Computed values

interstitial H at the coincidence interface of B20 CoSi(001) with N-terminated TiN(111), 1 solute per 1.15 nm², 6:15 surface unit cell match, twist angle 0°, TiN strain 1.5% and -2.4% by r2SCAN (remark: not checked against measurements; an idealized interface, with no sites tried inside the TiN; may not be fully relaxed; the host has moments that may be an artifact; the interface was relaxed in a higher electronic state) → ΔE_FS of an interstitial solute, bulk CoSi site to CoSi fracture surface (negative if bound) -1.29 eV